cesium rubidium osmium oxide CsRb2OsO4 (space group I-4m2, tetragonal), Rh_Os defect, 1/4 substitution | DFT-PBEsol | substitutional energy: 1.49 eV
Hf2S4TaTe2 (space group P3m1, trigonal), Se_Te defect (next to 3 Ta), 1/8 substitution | DFT (LDA) (remark: doubtful: it includes the strain energy of another functional's geometry) | substitutional energy: -0.69 eV
potassium indium oxide KInO2 (space group R-3m, rhombohedral), Al_In defect, 1/7 substitution | r2SCAN+D3(BJ) | substitutional energy: -2.61 eV
ThIrAl (space group P31m), Fe substituting for Ir (next to 3 Al and 6 Th), 1 in 9 | r2SCAN+rVV10 | substitutional energy: 2.74 eV
rock-salt SSc, Cr_Sc defect, 1/16 substitution | DFT-r2SCAN (remark: doubtful: two programs disagree under PBEsol) | substitutional energy: 2.38 eV
MgCuIn4 (space group I4/mcm), Li substituting for Mg, 1 in 4 | DFT-HSE06 | substitutional energy: -0.43 eV
alpha-B2Mo, F_B defect, 1/16 substitution | BEEF-vdW | substitutional energy: 1.78 eV
indium gallium aluminum arsenide In3GaAl2As6 (space group Cm, monoclinic), Sn_In defect (site 2 of 3), 1/9 substitution | r2SCAN+SOC (remark: doubtful: it includes the strain energy of another functional's geometry) | substitutional energy: 1.41 eV
Ir-In compound Ir8In (space group I4/mmm, tetragonal), Ni_Ir defect (next to 2 In and 10 Ir), 1/24 substitution | DFT-r2SCAN | substitutional energy: -0.14 eV
epsilon-FeSi (space group P2_13, cubic), Ag_Fe defect, 1/32 substitution | MACE-MPA-0 (machine-learned potential) | substitutional energy: 2.42 eV
Co3Si (space group P63/mmc), Ga substituting for Si, 1 in 6 | optB88-vdW (remark: doubtful: it includes the strain energy of another functional's geometry) | substitutional energy: 1.22 eV
Cu2HgSiS4 (space group Pmn21), As substituting for Si, 1 in 4 | r2SCAN+rVV10 (remark: doubtful: it includes the strain energy of another functional's geometry) | substitutional energy: 2.76 eV
Pb6SSe2Te3 (space group P3m1, trigonal), P_Se defect (site 2 of 2), 1/8 substitution | PET-MAD-S 1.6 (machine-learned potential) | substitutional energy: 1.33 eV
ordered Si0.5Ge0.5 (space group Pmm2, orthorhombic), P_Si defect (site 3 of 5), 1/16 substitution | DFT-PBEsol | substitutional energy: 0.42 eV
S2SeSn6Te3 (space group C2/m, monoclinic), Po_Te defect (site 2 of 2), 1/9 substitution | DFT-r2SCAN (remark: doubtful: the cell's symmetry or starting geometry may have kept it from a lower structure) | substitutional energy: 0.35 eV
Y5Zn2Bi (space group I4/mcm), Zr substituting for Y (14-fold site), 1 in 20 | DFT-r2SCAN | substitutional energy: 0.82 eV